Compound; Symmetry; Functional; Remark; Formation energy per atom [eV atom⁻¹]; measured
Al2NP; P-6m2; DFT-LDA; -; 0.02; -
Pb2SnTiO6; P4/mmm; DFT (PBE); -; -1.77; -
Sr2ZrTiO6; P4/mmm; r2SCAN meta-GGA; doubtful: it includes the strain energy of another functional's geometry; -3.52; -
In2B2SbP3; Fmm2; r2SCAN meta-GGA; doubtful: it includes the strain energy of another functional's geometry; 0.11; -
TlGaTe2; P-6m2; PBE+D3(BJ); -; -0.13; -
cubic Laves phase LuAl2; -; DFT (PBE); -; -0.48; -
Cs2TaNbO6; Fm-3m; DFT-LDA; doubtful: it includes the strain energy of another functional's geometry; -2.73; -
AuAgBr2; R3m; PET-MAD-S 1.6 (machine-learned potential); -; -0.23; -
BaSrZr2O6; P4/mmm; DFT (PBE); doubtful: it includes the strain energy of another functional's geometry; -3.27; -
B20 NiSi; P213; DFT (PBEsol); doubtful: it includes the strain energy of another functional's geometry; -0.48; NiSi (Pnma): formation enthalpy = -89.6 kJ/mol (298 K)
NbZr3O8; R-3m; SevenNet-0 (machine-learned potential); -; -3.06; -
HfNb2O6; C222; DFT (PBE); -; -2.57; -